Simulation summary

tetragonal Sc5TiIn2N2 (space group I4/mmm, #139) by optPBE-vdW => D(E) averaged from about 0.4 eV below to about 0.4 eV above EF 0.564 states/eV per atom, energy relative to the composition-weighted average of Ti3InN and Sc3InN in their Pm-3m forms 16.53 meV per atom
triclinic NbWMo4 (space group P-1, #2) by HSE06 => D(E) averaged from about 0.4 eV below to about 0.4 eV above EF 0.394 states/eV per atom
rhombohedral Ti4WV3C4 (space group R3m, #160) by SG4 => D(E) averaged from about 0.4 eV below to about 0.4 eV above EF 0.849 states/eV per atom
BaTi2As2O (space group P4/mmm) by HSE06 => D(E) averaged from about 0.4 eV below to about 0.4 eV above EF 0.365 states/eV per atom
La3Y3Bi3Te2Se (space group Cm), at 1 GPa by r2SCAN+SOC => D(E) averaged from about 0.4 eV below to about 0.4 eV above EF 0.464 states/eV per atom
orthorhombic Hf2ZrTa3Cr6 (space group Cmmm, #65) by r2SCAN => D(E) averaged from about 0.4 eV below to about 0.4 eV above EF 0.885 states/eV per atom, spin polarization near the Fermi level -76.10 %, maximum local spin moment 1.785 μ_B
La4Pt3O8 (space group I4/mmm) by PBEsol => D(E) averaged from about 0.4 eV below to about 0.4 eV above EF 0.177 states/eV per atom
monoclinic Ti6Al3C2N (space group Cm, #8), +2.4% biaxial strain in the (010) plane, other dimensions held by PBEsol => D(E) averaged from about 0.4 eV below to about 0.4 eV above EF 0.463 states/eV per atom, energy relative to the unstrained structure 16.66 meV per atom, average of the two in-plane principal stresses (tension taken as positive) 7.875 GPa
NiMgS2 (space group P-4m2) by rVV10 => D(E) averaged from about 0.4 eV below to about 0.4 eV above EF 0.592 states/eV per atom, highest phonon frequency at q = 0 for the cell used in the calculation 447.5 cm-1
Hg4SiGe3Te4 (space group P3m1), -0.75% biaxial strain in the (0001) plane by LDA => D(E) averaged from about 0.4 eV below to about 0.4 eV above EF 0.227 states/eV per atom, energy relative to the unstrained structure 0.648 meV per atom, average of the two in-plane principal stresses (tension taken as positive) -0.473 GPa
tetragonal PdPtNi2GeSi (space group P4mm, #99) by HSEsol => D(E) averaged from about 0.4 eV below to about 0.4 eV above EF 0.117 states/eV per atom
monoclinic La2LuY3Bi6 (space group C2/m, #12) by PBEsol => D(E) averaged from about 0.4 eV below to about 0.4 eV above EF 0.185 states/eV per atom, VRH shear modulus G 30.73 GPa, VRH-averaged elastic modulus E 78.11 GPa, highest phonon frequency at q = 0 for the cell used in the calculation 159.1 cm-1, energy relative to the composition-weighted average of LaYBi2 and LuYBi2 in their R-3m forms 9.495 meV per atom, polycrystalline Poisson's ratio ν (Hill average) 0.271